Computed values

At the MACE-MPA-0 (machine-learned potential) level, La4YAl3O12 (P-1) shows a bulk modulus B of 159 GPa. According to rVV10, AgSeO3 (P21/m) has a lowest optical-branch frequency at the BZ center (negative for an imaginary mode) of 29.41 cm⁻¹. At the AM05 level, a platinum-on-nickel substitution in Ni4FeZr (F-43m) (substitution level 1/16) (remark: doubtful: it includes the strain energy of another functional's geometry) shows an energy of substitution of -0.44 eV. According to GGA-PBEsol, LaPd (P21/m) (remark: doubtful: it relaxed to a cell whose proportions differ from the given one's by over 8%) has a mean atomic volume of 24.5 Å^3/atom. At the vdW-DF2 level, the (11-20) facet of NaF3 (R-3m) (film 7.4 angstroms in thickness) shows an electron affinity χ of 6.95 eV. According to r2SCAN+D3(BJ)-ATM, an arsenic-on-selenium substitution in In5AgS4Se4 (P-42m) (substitution level 1/8) (remark: doubtful: it includes the strain energy of another functional's geometry) has an energy of substitution of 1.53 eV. According to r2SCAN meta-GGA, the (010) facet of Al4AuPdY2 (Amm2) (film 10.9 angstroms in thickness) has an average nearest-neighbor distance of 2.677 Å, a height difference between the highest and lowest nuclei in the film of 8.903 Å and a smallest interatomic separation of 2.562 Å. At the r2SCAN-L level, Zn substituting for Al (site 5 of 7) in Al7As6Sb (Cm) (1 in 21) shows a calculated largest energy gap near the Fermi level of 1.301 eV and a calculated electronic gap between occupied and empty levels of 0.000 eV. According to PET-OMat-S (machine-learned potential), Hf2VTa6C6 (Immm) has a bulk modulus B of 219 GPa. According to r2SCAN meta-GGA, Y4TeS4 (P-1) has a mean atomic volume of 25.8 Å^3/atom. At the GGA-PBEsol level, a potassium-on-strontium substitution in Pt7CaSr2Si2 (C2/m) (substitution level 1/6) shows a DOS near E_F (about ±0.4 eV) of 0.341 states/eV per atom. According to HISS, ZrTeHI (R3m) has a calculated electronic band gap of 2.07 eV.